Simulation summary

DFT-PBE run on TiTaGe2Si2 (space group C2) finished: average DOS within approximately ±0.2 eV of the Fermi level = 0.283 states/eV per atom
DFT (LDA) run on ZrTi2N3 (space group I4/mmm), +2% biaxial strain in the (001) plane finished: average DOS within approximately ±0.2 eV of the Fermi level = 0.389 states/eV per atom, strain energy Es = 16.56 meV per atom, average of the two in-plane principal stresses (tension taken as positive) = 12.70 GPa
DFT-PBEsol run on LuIn3 (space group Pm-3m), -3.6% biaxial strain in the (001) plane finished: average DOS within approximately ±0.2 eV of the Fermi level = 0.441 states/eV per atom, strain energy Es = 26.02 meV per atom, average of the two in-plane principal stresses (tension taken as positive) = -4.947 GPa
DFT-r2SCAN run on PdNi3GeSi3 (space group Pm) finished: average DOS within approximately ±0.2 eV of the Fermi level = 0.257 states/eV per atom
WC run on Pb2FeHgO4 (space group P4/mmm) finished: average DOS within approximately ±0.2 eV of the Fermi level = 0.275 states/eV per atom, spin polarization P close to the Fermi level = -70.11 %, maximum spin magnetic moment on a single atom = 2.603 μ_B
DFT (LDA) run on TiReS3Se (space group P3m1), on the lattice of WReS3Se finished: average DOS within approximately ±0.2 eV of the Fermi level = 0.756 states/eV per atom, spin polarization P close to the Fermi level = 10.37 %, maximum spin magnetic moment on a single atom = 0.282 μ_B
r2SCAN+rVV10 run on CoNi2Si6 (space group I4/mmm), +6.75% shear strain between [001] and [100] finished: average DOS within approximately ±0.2 eV of the Fermi level = 0.133 states/eV per atom, strain energy Es = 20.83 meV per atom, shear stress = 8.092 GPa
DFT (LDA) run on Fe7Pt (space group Im-3m), on the lattice of Fe7Co (remark: doubtful) finished: average DOS within approximately ±0.2 eV of the Fermi level = 1.268 states/eV per atom, spin polarization P close to the Fermi level = -8.30 %
SCAN run on B2 NbRu (space group Pm-3m) finished: average DOS within approximately ±0.2 eV of the Fermi level = 1.469 states/eV per atom, mean Fermi speed = 3.370 10⁵ m/s
r2SCAN+rVV10 run on LaY (space group R3m), -1.5% biaxial strain in the (0001) plane, other dimensions held finished: average DOS within approximately ±0.2 eV of the Fermi level = 1.407 states/eV per atom
DFT-PBEsol run on tungsten mononitride (space group P6_3mc), +2.4% biaxial strain in the (10-10) plane finished: average DOS within approximately ±0.2 eV of the Fermi level = 0.630 states/eV per atom, mean Fermi speed = 4.190 10⁵ m/s, strain energy Es = 20.13 meV per atom, average of the two in-plane principal stresses (tension taken as positive) = 12.36 GPa
DFT-PBEsol run on WRu2Al (space group Fm-3m), on the lattice of WFe2Al finished: average DOS within approximately ±0.2 eV of the Fermi level = 0.739 states/eV per atom, mean Fermi speed = 3.230 10⁵ m/s